DFT results

AgCuAl2 [P4mm], +3% uniaxial strain along [100], other dimensions held | DFT (PBEsol) (remark: doubtful) | strain energy: 5.341 meV atom⁻¹
zinc blende ZnS [F-43m, #216], +0.5% strain applied along the [110] axis | WC | strain energy: 0.137 meV atom⁻¹ | applied uniaxial stress (σ > 0 for tension): 0.460 GPa
TiNbO4 [Cmmm, #65], +1.12% shear, axes [010] and [001] | PET-MAD-S 1.6 (machine-learned potential) | strain energy: 0.434 meV atom⁻¹ | shear stress: 1.164 GPa
WGeO4 [Pnna], +1% biaxial strain in the (010) plane, other dimensions held | DFT (r2SCAN) | strain energy: 1.305 meV atom⁻¹ | mean biaxial stress (tension positive): 1.975 GPa
Ge5SSe2Te2 [Cm, #8], (001) in-plane biaxial strain of -1.5% | DFT (LDA) | strain energy: 2.710 meV atom⁻¹ | mean biaxial stress (tension positive): -1.304 GPa
antifluorite Na2Se, ε = +2% along [001], all other strain components zero | MACE-MPA-0 (machine-learned potential) | strain energy: 1.672 meV atom⁻¹ | applied uniaxial stress (σ > 0 for tension): 0.981 GPa
beta-Si3N4 [P63/m, #176], (0001) in-plane biaxial strain of -2.4% | RPBE (remark: doubtful: it includes the strain energy of another functional's geometry) | strain energy: 37.17 meV atom⁻¹
MgGeTe3 [Pm, #6], (001) in-plane biaxial strain of -2.4% | rev-vdW-DF2 | strain energy: 6.096 meV atom⁻¹ | mean biaxial stress (tension positive): -1.396 GPa
Ga3Al2N5 [I-4m2, #119], ε = +2% along [100], all other strain components zero | PET-MAD-S 1.6 (machine-learned potential) | strain energy: 5.061 meV atom⁻¹ | applied uniaxial stress (σ > 0 for tension): 7.338 GPa
Ni4GeSi [Pmc21], -1.6% biaxial strain in the (100) plane | PET-OMat-S (machine-learned potential) | strain energy: 4.437 meV atom⁻¹ | mean biaxial stress (tension positive): -4.069 GPa
W4S7Se [P3m1, #156], +2.4% strain applied along the [1-100] axis | PET-OMat-S+D3(BJ) (machine-learned potential) | strain energy: 6.685 meV atom⁻¹ | applied uniaxial stress (σ > 0 for tension): 4.941 GPa
Hf2SnGeO8 [Cmmm], +1% biaxial strain in the (001) plane, other dimensions held | MACE-MPA-0 (machine-learned potential) | strain energy: 2.840 meV atom⁻¹ | mean biaxial stress (tension positive): 3.724 GPa
FeNiB [Fmmm, #69], (010) in-plane biaxial strain of -3% | MACE-MPA-0 (machine-learned potential) | strain energy: 23.11 meV atom⁻¹ | mean biaxial stress (tension positive): -14.38 GPa
Cd2Zn2Se3Te [Pmm2, #25], +1.2% shear, axes [001] and [010] | PET-MAD-S 1.6 (machine-learned potential) | strain energy: 0.340 meV atom⁻¹ | shear stress: 0.322 GPa
ScAlN2 [P4/mmm, #123], +3% shear, axes [100] and [001] | SevenNet-0 (machine-learned potential) | strain energy: 4.293 meV atom⁻¹ | shear stress: 4.541 GPa
Na2TaNbO6 [Fm-3m, #225], +1% strain applied along the [110] axis | DFT (r2SCAN) | strain energy: 0.873 meV atom⁻¹ | applied uniaxial stress (σ > 0 for tension): 2.454 GPa